Computed values

## ordered Hf0.5Zr0.5O2 (space group No. 4), point defect Si_{O}, an ordered alloy, on the 2a site with 2 Zr + 1 Hf + 1 O neighbours at a mean 2.21 Å
DFT-r2SCAN results
r_min(Si–O), charge state q = 0: 1.80 Å
Si off-site displacement, q = 0: 0.90 Å
r_min(Si–Zr), charge state q = -2: 2.38 Å
Si off-site displacement, q = -2: 0.76 Å

## HfNF on Hf/N-terminated HfN(100)
rev-vdW-DF2 results
remark: this method missed its lab check
ΔE_form (ref. Hf(s), HF(g), NH3(g), H2(g)): -2.41 eV

## Cl-terminated Si(001)-2×1 (except at the reaction site), reaction GeH3Cl(g) → GeH3* + Cl* (dissociative adsorption) at the two atoms of one dimer (bare Si and bare Si), 2.36 nm² cell
rev-vdW-DF2//r2SCAN+rVV10 results
remark: not checked against measurements
E(pre-reaction complex) − E(surface) − E(gas-phase reactant): -0.89 eV
energy change on forming the product from the separated reactants: -2.62 eV

## the gas-phase dissociative electron attachment e⁻ + C2F5Br → C2F5⁻ + Br, parent molecule: bromopentafluoroethane
B2GP-PLYP-D3(BJ)//ωB97X-D3(BJ) results
remark: not checked against measurements
thermochemical reaction threshold ΔE(0 K): 1.01 eV

## amorphous Al2O3 surface bearing 7.2 OH groups per nm², H2 adsorbed on a full inhibitor layer of acetylacetone (enol) (bound by Hacac + OH* → C5H7O2* + H2O; 3.6 per nm²), 1.11 nm² cell
rev-vdW-DF2//r2SCAN+rVV10 results
remark: r2SCAN+rVV10 missed its lab check on layers' densities and losses; one patch of a glass that a learned potential made; the slab has a lower form
non-dissociative adsorption energy (negative if bound): -0.14 eV

## O-vacancy defect near the interface of an amorphous Al2O3 film on amorphous In3GaZn2O8, 0.4 Å into the amorphous Al2O3 from interface 1
TASK results
remark: one site in one model; one charge is only metastable; a lower structure may be missing; the same calculation in HSE06 missed its lab check
(+2/+1) charge transition level above the a-In3GaZn2O8 VBM: 4.54 eV
(+2/0) charge transition level above the a-In3GaZn2O8 VBM: 3.31 eV

## the aqueous reaction H2O2 + GeCl(OH)2(OGeH3) → GeCl(OH)2(OOH) + GeH3(OH), undissociated molecules at 1 mol/L in pure water, no explicit solvent
DLPNO-CCSD(T)/CBS//B3LYP-D4 plus ωB97M-V/SMD solvation results
remark: checked against only a few measurements
reaction Gibbs energy ΔrG at 25 °C: 22.9 kJ mol⁻¹

## Si–C bond cleavage in the SiC or SiCO cluster model SiF3-CH(SiH3)2 by OH⁻ in aqueous solution, 3 further explicit waters, etchant at 1 mol/L, associative path
ωB97M-V/C-PCM//B3LYP-D4 results
remark: this method missed its lab check
Gibbs free energy of the reactant complex relative to the separated reactants at 25 °C: 37.4 kJ mol⁻¹
Gibbs free energy of the first intermediate (adduct) relative to the separated reactants at 25 °C: -68.1 kJ mol⁻¹
Gibbs energy of the second transition state relative to the separated reactants (Si-C breaks, 25 °C): 51.3 kJ/mol
second-intermediate free energy referenced to the free reactants (bond broken, entering group bonded to the centre, 25 °C): 38.8 kJ mol⁻¹
G_rel of the product complex (25 °C, reference: infinitely separated reactants): -148.2 kJ mol⁻¹